Relaxed structures from a DFT study of O on As's site at the Ga core of the Frank partial of vacancy type in GaAs (F-43m)

They can include metastable forms and reference structures, such as a clean host or a free molecule. Learned potentials proposed many of the starting structures, and made any amorphous part.

The defect in the dipole's cell (As307Ga308O, charge -1), relaxed in r2SCAN:
616
Lattice="21.3215 -21.2769 -1.8854 20.0624 21.2769 1.9412 0 0 16.0337" pbc="T T T"
Ga 26.288 -11.026 0.032
As 26.287 -8.568 0.036
Ga 21.678 -7.769 0.049
Ga 28.519 -7.554 0.043
Ga 7.864 -6.642 0.045
As 21.656 -5.332 0.041
Ga 23.941 -4.559 0.021
As 7.914 -4.17 0.033
Ga 10.277 -3.615 -0.031
Ga 3.355 -2.956 0.034
As 23.981 -2.135 -0.001
As 3.499 -0.47 0.044
As 19.104 -18.345 0.093
Ga 21.49 -17.578 0.095
As 21.581 -15.115 0.074
Ga 23.938 -14.33 0.061
Ga 16.933 -14.113 0.078
As 23.968 -11.868 0.052
As 16.988 -11.648 0.071
Ga 19.333 -10.959 0.065
Ga 12.425 -10.408 0.078
As 19.359 -8.512 0.061
As 12.442 -7.951 0.09
Ga 14.81 -7.391 0.061
As 33.056 -7.433 0.063
Ga 35.271 -6.261 0.062
As 28.485 -5.13 0.051
As 14.843 -4.959 0.062
Ga 17.19 -4.329 0.069
Ga 30.565 -3.863 0.098
As 35.281 -3.736 0.064
Ga 37.638 -2.855 0.064
As 17.253 -1.911 0.096
Ga 26.284 -1.454 0.065
Ga 19.574 -1.179 0.083
Ga 12.706 -0.594 0.099
As 37.709 -0.358 0.052
Ga 14.959 2.116 0.219
As 12.602 1.739 0.873
O 26.912 -2.338 1.627
Ga 9.47 7.594 1.796
Ga 27.222 -4.221 1.921
As 7.359 6.198 1.944
As 14.098 7.653 1.931
As 9.525 10.057 1.894
Ga 11.683 11.355 1.929
Ga 27.458 -14.271 2.039
As 27.472 -11.766 2.046
Ga 29.674 -10.573 2.03
Ga 25.125 -7.772 2.036
As 25.066 -5.335 2.022
As 4.506 -3.836 2.035
Ga 6.894 -3.164 2.036
As 7.174 -0.649 2.025
As 34.067 -0.317 2.047
Ga 4.814 0.322 2.023
As 23.015 1.156 2.043
As 4.969 2.825 2.013
As 32.142 3.433 2.017
Ga 7.375 3.618 2.021
Ga 34.523 4.011 2.024
As 25.307 4.341 2.017
As 18.542 4.517 2.046
Ga 27.647 4.918 2.019
Ga 20.833 5.293 2.029
As 34.639 6.501 2.014
As 27.724 7.353 2
As 20.849 7.734 1.995
Ga 30.101 7.854 2.007
Ga 23.165 8.466 1.999
Ga 16.343 8.58 1.967
As 30.121 10.314 1.998
As 23.189 10.913 1.985
As 16.312 11.022 1.957
Ga 25.527 11.598 1.99
Ga 18.617 11.861 1.969
As 25.562 14.048 1.979
As 18.641 14.318 1.962
Ga 20.979 15.101 1.971
As 21.048 17.562 1.964
As 22.679 -18.405 2.104
Ga 17.929 -17.496 2.095
As 25.118 -15.138 2.069
As 18.056 -15.017 2.082
Ga 20.416 -14.28 2.079
As 20.47 -11.818 2.069
As 13.543 -11.34 2.071
Ga 22.805 -11.045 2.058
Ga 15.894 -10.718 2.075
As 22.82 -8.593 2.051
As 15.918 -8.267 2.076
As 29.739 -8.101 2.06
As 8.957 -7.569 2.056
Ga 18.266 -7.622 2.07
Ga 11.306 -6.964 2.065
Ga 31.876 -6.729 2.07
As 18.292 -5.186 2.075
As 11.322 -4.479 2.071
Ga 20.608 -4.453 2.069
As 31.858 -4.218 2.114
Ga 13.731 -4.114 2.069
Ga 34.047 -2.935 2.06
As 20.718 -2.02 2.076
As 13.711 -1.718 2.079
Ga 23.048 -1.283 2.097
Ga 16.092 -1.078 2.087
Ga 38.948 0.451 2.055
Ga 31.846 0.934 2.068
As 16.26 1.314 2.095
Ga 25.336 1.933 2.063
Ga 18.53 2.086 2.067
Ga 13.996 5.261 2.133
As 11.568 4.756 2.541
Ga 26.835 -1.417 3.398
As 12.746 1.502 3.389
As 10.848 6.898 3.666
Ga 12.901 8.286 3.91
As 12.893 10.718 3.933
Ga 26.272 -11.009 4.048
As 26.27 -8.547 4.046
As 12.445 -7.937 4.046
Ga 28.448 -7.419 4.003
As 28.404 -4.99 3.96
Ga 3.354 -2.96 4.031
As 24.372 -2.084 4.004
As 3.503 -0.474 4.002
Ga 1.163 0.398 3.998
Ga 35.352 0.504 4.048
As 26.425 0.987 3.993
Ga 21.882 2 4.038
Ga 15.046 2.11 4.031
As 8.554 2.62 4.048
As 35.611 3.039 4.033
Ga 3.748 3.66 3.998
As 28.732 4.115 4.038
As 21.924 4.438 4.036
Ga 31.118 4.459 4.03
Ga 24.236 5.168 4.042
Ga 17.438 5.342 4.048
As 31.208 6.924 4.014
Ga 33.568 7.475 4.02
As 24.276 7.604 4.002
As 17.444 7.775 3.991
Ga 26.613 8.266 3.987
Ga 19.742 8.579 4.001
As 26.641 10.702 3.987
As 19.753 11.028 3.98
Ga 29.014 11.245 3.999
Ga 15.134 11.772 3.958
Ga 22.079 11.789 3.987
As 15.15 14.249 3.952
As 22.122 14.248 3.977
Ga 24.474 14.966 3.986
Ga 17.467 15.126 3.962
As 17.504 17.596 3.956
Ga 19.872 18.397 3.962
As 19.969 20.875 3.951
As 19.106 -18.345 4.102
Ga 21.491 -17.58 4.108
As 21.58 -15.116 4.086
Ga 23.935 -14.33 4.077
Ga 16.941 -14.105 4.083
As 23.96 -11.864 4.065
As 17.001 -11.639 4.076
Ga 19.346 -10.944 4.074
Ga 12.433 -10.393 4.06
As 19.384 -8.494 4.072
Ga 21.709 -7.742 4.064
As 33.068 -7.453 4.053
Ga 14.81 -7.369 4.086
Ga 7.857 -6.638 4.06
Ga 35.272 -6.262 4.065
As 21.726 -5.299 4.066
As 14.837 -4.932 4.096
Ga 24.021 -4.486 4.052
Ga 17.189 -4.324 4.079
As 7.899 -4.163 4.065
Ga 30.481 -3.67 4.083
As 35.278 -3.738 4.059
Ga 37.633 -2.855 4.07
As 17.259 -1.906 4.071
Ga 29.203 -1.631 4.081
Ga 19.581 -1.177 4.063
Ga 12.711 -0.784 4.137
As 37.708 -0.357 4.057
Ga 8.248 0.117 4.15
As 30.499 0.453 4.062
As 19.575 1.256 4.091
As 15.174 4.503 4.091
Ga 10.267 -3.64 4.177
Ga 11.029 3.099 4.253
As 10.353 -1.22 4.816
Ga 28.585 1.817 4.758
Ga 9.553 7.357 5.788
As 9.59 9.91 5.837
Ga 29.695 -10.591 5.941
As 7.347 6.163 5.903
As 13.997 7.526 5.942
Ga 11.685 11.332 5.93
Ga 27.493 -14.289 6.048
As 27.487 -11.778 6.035
As 29.727 -8.099 5.972
Ga 31.873 -6.736 6.035
As 4.469 -3.852 6.044
As 20.748 -2.024 6.042
Ga 23.106 -1.28 5.979
Ga 4.666 0.343 6.032
Ga 31.911 0.865 6.028
As 22.966 1.146 6.036
Ga 25.265 1.826 5.985
As 4.952 2.827 6.001
As 32.152 3.409 6.026
Ga 7.375 3.612 6.019
Ga 34.519 4.019 6.034
As 25.361 4.282 6.008
Ga 27.672 5.05 6.021
Ga 20.819 5.28 6.039
As 34.648 6.509 6.026
As 27.709 7.449 6.012
As 20.864 7.725 6
Ga 30.104 7.875 6.01
Ga 16.255 8.513 5.984
Ga 23.177 8.467 6.004
As 30.129 10.331 6.006
As 23.192 10.912 5.992
As 16.286 10.977 5.967
Ga 25.534 11.578 5.998
Ga 18.596 11.839 5.979
As 25.562 14.034 5.992
As 18.629 14.302 5.969
Ga 20.971 15.09 5.977
As 21.045 17.555 5.967
As 22.692 -18.403 6.115
Ga 17.931 -17.491 6.102
As 25.137 -15.138 6.076
As 18.059 -15.009 6.09
Ga 20.418 -14.271 6.087
As 20.479 -11.807 6.079
As 13.536 -11.313 6.078
Ga 22.813 -11.027 6.07
Ga 15.897 -10.725 6.08
As 22.846 -8.57 6.069
As 15.925 -8.28 6.078
Ga 25.152 -7.722 6.058
As 8.971 -7.575 6.062
Ga 18.27 -7.621 6.076
Ga 11.355 -7.091 6.078
As 25.177 -5.275 6.056
As 18.297 -5.187 6.078
As 11.409 -4.662 6.085
Ga 20.613 -4.452 6.063
Ga 27.434 -4.281 6.095
As 31.848 -4.243 6.053
Ga 13.745 -4.009 6.102
Ga 6.835 -3.166 6.066
Ga 34.042 -2.964 6.058
As 13.86 -1.565 6.144
Ga 16.213 -1.035 6.088
As 6.924 -0.634 6.085
As 34.114 -0.344 6.052
Ga 38.959 0.449 6.062
As 16.065 1.369 6.135
Ga 18.401 2.103 6.076
As 18.515 4.53 6.071
Ga 13.902 5.078 6.077
As 27.811 -1.869 6.278
As 12.106 3.441 6.39
Ga 28.618 1.82 7.24
As 10.382 -1.184 7.343
As 10.702 6.881 7.84
Ga 12.834 8.21 7.937
As 12.875 10.669 7.937
Ga 26.288 -11.02 8.047
Ga 28.541 -7.58 8.04
As 33.058 -7.447 8.041
As 7.913 -4.171 8.05
Ga 10.276 -3.616 7.986
Ga 3.353 -2.956 8.05
Ga 29.579 -1.734 7.978
Ga 8.334 0.213 7.964
Ga 1.162 0.399 8.037
As 30.531 0.487 8.035
As 19.582 1.251 8.047
Ga 21.885 1.997 8.041
As 8.585 2.831 8.046
As 35.616 3.04 8.036
Ga 3.769 3.661 8.006
As 28.74 4.114 8.007
As 21.935 4.434 8.034
Ga 31.124 4.482 8.008
Ga 24.246 5.155 7.996
As 31.21 6.941 8.015
Ga 33.569 7.496 8.022
As 24.277 7.594 8.008
As 17.452 7.776 7.985
Ga 26.612 8.263 8.033
Ga 19.748 8.575 7.993
As 26.638 10.699 8.014
As 19.752 11.024 7.985
Ga 29.009 11.244 8.009
Ga 15.113 11.757 7.962
Ga 22.078 11.78 7.995
As 15.142 14.242 7.958
As 22.113 14.238 7.985
Ga 24.46 14.954 7.99
Ga 17.462 15.123 7.969
As 17.506 17.596 7.961
Ga 19.878 18.4 7.969
As 19.996 20.879 7.959
As 19.106 -18.344 8.107
Ga 21.491 -17.577 8.111
As 21.583 -15.113 8.09
Ga 23.939 -14.328 8.078
Ga 16.945 -14.099 8.094
As 23.97 -11.865 8.068
As 17.001 -11.633 8.088
Ga 19.346 -10.943 8.083
Ga 12.428 -10.403 8.094
As 26.296 -8.564 8.052
As 19.38 -8.494 8.081
As 12.445 -7.947 8.107
Ga 21.702 -7.743 8.072
Ga 14.813 -7.386 8.076
Ga 7.863 -6.643 8.062
Ga 35.266 -6.264 8.072
As 21.717 -5.301 8.07
As 28.556 -5.182 8.058
As 14.848 -4.954 8.078
Ga 24.023 -4.533 8.056
Ga 17.196 -4.324 8.081
Ga 30.625 -3.856 8.148
As 35.277 -3.739 8.067
Ga 37.634 -2.856 8.075
As 24.117 -2.1 8.064
As 17.277 -1.907 8.094
Ga 19.608 -1.181 8.055
Ga 26.362 -1.178 8.089
Ga 12.704 -0.591 8.11
As 3.499 -0.47 8.061
As 37.71 -0.359 8.067
Ga 35.354 0.503 8.059
As 26.401 1.188 8.052
As 15.114 4.523 8.121
Ga 17.394 5.345 8.08
Ga 14.962 2.119 8.232
Ga 10.727 4.375 8.16
As 12.604 1.742 8.884
Ga 9.467 7.605 9.792
As 14.094 7.659 9.943
As 9.516 10.069 9.876
Ga 11.683 11.348 9.927
Ga 29.687 -10.611 10.036
As 7.174 -0.649 10.041
Ga 4.814 0.322 10.039
Ga 31.876 1.005 10.014
As 4.969 2.825 10.028
As 32.16 3.485 10.028
Ga 7.375 3.62 10.034
Ga 34.543 4.032 10.036
As 25.303 4.364 10.049
Ga 27.654 4.913 10.032
Ga 20.838 5.291 10.038
As 7.36 6.201 9.954
As 34.652 6.52 10.028
As 27.726 7.351 10.022
As 20.851 7.731 10.01
Ga 30.101 7.864 10.02
Ga 23.172 8.451 10.016
Ga 16.342 8.581 9.982
As 30.123 10.321 10.016
As 23.192 10.902 10.003
As 16.308 11.023 9.972
Ga 25.528 11.595 10.008
Ga 18.615 11.86 9.985
As 25.561 14.046 9.997
As 18.638 14.317 9.977
Ga 20.977 15.099 9.986
As 21.046 17.561 9.979
As 22.679 -18.406 10.12
Ga 17.937 -17.493 10.11
As 25.118 -15.142 10.085
As 18.062 -15.012 10.098
Ga 20.422 -14.275 10.095
Ga 27.459 -14.278 10.052
As 20.478 -11.812 10.086
As 27.473 -11.778 10.058
As 13.544 -11.338 10.088
Ga 22.814 -11.039 10.075
Ga 15.895 -10.717 10.091
As 22.841 -8.583 10.072
As 15.919 -8.266 10.092
As 29.766 -8.157 10.058
Ga 25.152 -7.759 10.059
As 8.956 -7.57 10.073
Ga 18.266 -7.621 10.085
Ga 11.305 -6.965 10.081
Ga 31.917 -6.813 10.08
As 25.155 -5.312 10.062
As 18.293 -5.185 10.087
As 11.32 -4.479 10.087
Ga 20.61 -4.453 10.073
Ga 27.417 -4.383 10.05
As 31.944 -4.326 10.121
Ga 13.728 -4.111 10.082
As 4.505 -3.836 10.051
Ga 6.894 -3.165 10.052
Ga 34.074 -2.949 10.081
As 20.689 -2.018 10.078
As 27.685 -1.95 10.116
As 13.711 -1.715 10.086
Ga 22.996 -1.251 10.06
Ga 16.093 -1.076 10.081
As 34.067 -0.313 10.059
Ga 38.952 0.451 10.068
As 22.988 1.176 10.063
As 16.263 1.316 10.107
Ga 25.29 1.963 10.058
Ga 18.535 2.086 10.074
As 18.546 4.517 10.059
Ga 13.994 5.266 10.146
As 11.564 4.765 10.555
As 12.746 1.506 11.402
As 10.839 6.91 11.674
Ga 29.584 -1.701 11.816
Ga 12.898 8.288 11.924
As 12.885 10.718 11.944
Ga 3.353 -2.959 12.047
As 3.503 -0.474 12.019
Ga 1.163 0.397 12.014
As 30.537 0.505 12.025
Ga 35.363 0.509 12.048
Ga 15.046 2.111 12.044
As 35.619 3.044 12.045
Ga 3.748 3.657 12.014
Ga 31.12 4.479 12.041
As 31.206 6.936 12.03
Ga 33.571 7.477 12.035
As 24.277 7.597 12.032
As 17.442 7.774 12.006
Ga 26.613 8.26 12.008
Ga 19.74 8.576 12.017
As 26.641 10.698 12.006
As 19.751 11.026 11.995
Ga 29.013 11.244 12.019
Ga 15.129 11.77 11.974
Ga 22.078 11.786 12.001
As 15.145 14.247 11.965
As 22.121 14.246 11.992
Ga 24.473 14.966 12.002
Ga 17.464 15.125 11.978
As 17.503 17.595 11.969
Ga 19.871 18.396 11.977
As 19.971 20.875 11.967
As 19.106 -18.345 12.12
Ga 21.492 -17.583 12.125
As 21.58 -15.119 12.103
Ga 23.936 -14.337 12.093
Ga 16.941 -14.108 12.099
As 23.961 -11.873 12.082
As 16.997 -11.643 12.092
Ga 19.343 -10.95 12.09
Ga 26.276 -11.031 12.065
Ga 12.429 -10.4 12.078
As 26.283 -8.574 12.067
As 19.375 -8.501 12.087
As 12.44 -7.943 12.062
Ga 21.699 -7.755 12.077
Ga 28.518 -7.577 12.052
As 33.085 -7.486 12.088
Ga 14.804 -7.374 12.101
Ga 7.857 -6.637 12.077
Ga 35.28 -6.271 12.087
As 21.707 -5.311 12.077
As 28.513 -5.183 12.056
As 14.827 -4.936 12.108
Ga 24.01 -4.543 12.064
Ga 17.177 -4.328 12.087
As 7.899 -4.162 12.081
Ga 30.573 -3.878 12.09
As 35.295 -3.742 12.084
Ga 37.646 -2.854 12.09
As 24.09 -2.111 12.079
As 17.228 -1.908 12.076
Ga 19.536 -1.169 12.058
Ga 26.36 -1.236 12.08
As 37.715 -0.357 12.072
As 26.383 1.141 12.076
As 19.564 1.261 12.109
Ga 21.867 2.014 12.07
As 8.554 2.621 12.063
As 28.736 4.102 12.061
As 21.918 4.446 12.057
As 15.172 4.505 12.105
Ga 24.233 5.16 12.085
Ga 17.438 5.34 12.062
Ga 10.267 -3.639 12.194
Ga 12.715 -0.781 12.151
Ga 8.25 0.117 12.166
Ga 11.029 3.104 12.267
As 10.356 -1.219 12.832
Ga 28.601 1.806 12.81
Ga 9.555 7.347 13.809
As 7.348 6.157 13.92
As 9.59 9.895 13.863
Ga 29.709 -10.637 13.993
Ga 22.908 -1.264 14.044
Ga 4.667 0.342 14.049
Ga 31.951 0.894 14.017
As 4.952 2.826 14.018
As 32.159 3.422 14.03
Ga 7.376 3.609 14.036
Ga 34.531 4.02 14.047
Ga 27.667 5.032 14.049
As 34.647 6.508 14.042
As 27.706 7.434 14.032
As 13.991 7.529 13.96
As 20.86 7.726 14.019
Ga 30.1 7.867 14.034
Ga 16.252 8.512 14
Ga 23.172 8.473 14.024
As 30.125 10.324 14.026
As 23.19 10.916 14.009
As 16.282 10.976 13.984
Ga 11.692 11.303 13.96
Ga 25.533 11.58 14.014
Ga 18.592 11.838 13.995
As 25.561 14.035 14.009
As 18.626 14.302 13.985
Ga 20.969 15.09 13.992
As 21.044 17.555 13.982
As 22.691 -18.405 14.133
Ga 17.93 -17.494 14.12
As 25.136 -15.143 14.094
As 18.055 -15.014 14.107
Ga 20.415 -14.278 14.104
Ga 27.494 -14.3 14.068
As 20.473 -11.815 14.095
As 27.488 -11.793 14.058
As 13.525 -11.33 14.095
Ga 22.808 -11.041 14.085
Ga 15.885 -10.74 14.096
As 22.834 -8.586 14.082
As 15.911 -8.294 14.093
As 29.754 -8.154 14.052
Ga 25.143 -7.757 14.069
As 8.97 -7.577 14.079
Ga 18.253 -7.636 14.09
Ga 11.354 -7.093 14.095
Ga 31.89 -6.783 14.072
As 25.14 -5.311 14.072
As 18.267 -5.202 14.088
As 11.407 -4.664 14.101
Ga 20.576 -4.468 14.07
Ga 27.409 -4.394 14.051
As 31.891 -4.272 14.102
Ga 13.743 -4.011 14.118
As 4.469 -3.85 14.061
Ga 6.836 -3.165 14.083
Ga 34.074 -2.957 14.083
As 20.613 -2.035 14.069
As 27.696 -1.967 14.103
Ga 16.209 -1.035 14.11
As 6.925 -0.633 14.102
As 34.131 -0.338 14.061
Ga 38.959 0.45 14.079
As 22.939 1.158 14.073
Ga 25.248 1.823 14.124
Ga 18.394 2.103 14.1
As 25.35 4.275 14.072
As 18.51 4.53 14.09
Ga 13.901 5.079 14.093
Ga 20.813 5.282 14.065
As 13.857 -1.566 14.162
As 16.059 1.368 14.153
As 12.104 3.443 14.405
Ga 28.577 1.771 15.286
As 10.384 -1.184 15.36
Ga 29.694 -1.689 15.631
As 10.699 6.879 15.868
Ga 8.335 0.213 15.982
As 30.556 0.508 16.017
Ga 3.768 3.657 16.024
As 28.719 4.073 16.032
Ga 31.108 4.444 16.035
Ga 24.233 5.173 16.035
As 31.198 6.911 16.035
Ga 33.557 7.478 16.042
As 24.271 7.607 16.03
As 17.45 7.775 16.002
Ga 12.834 8.204 15.964
Ga 26.609 8.264 16.049
Ga 19.745 8.577 16.012
As 12.875 10.664 15.973
As 26.637 10.699 16.029
As 19.751 11.026 16.001
Ga 29.008 11.242 16.028
Ga 15.113 11.753 15.983
Ga 22.075 11.786 16.011
As 15.145 14.239 15.982
As 22.112 14.242 16.001
Ga 24.46 14.956 16.006
Ga 17.465 15.123 15.988
As 17.51 17.596 15.983
Ga 19.881 18.399 15.988
As 19.996 20.878 15.976
Ga 1.161 0.398 16.055
Ga 35.353 0.508 16.082
As 26.418 0.98 16.123
As 19.572 1.252 16.074
Ga 21.874 1.997 16.089
As 8.585 2.83 16.065
As 35.613 3.039 16.055
As 21.927 4.436 16.061
As 15.112 4.521 16.138
Ga 17.391 5.344 16.1
Ga 10.728 4.373 16.181
